Calculated properties

BiScO$_3$ [C2/c], point defect V$_{\mathrm{O}}^{×}$ by r²SCAN with the RPA's correction -> V_O formation energy (RPA-corrected) 4.78 eV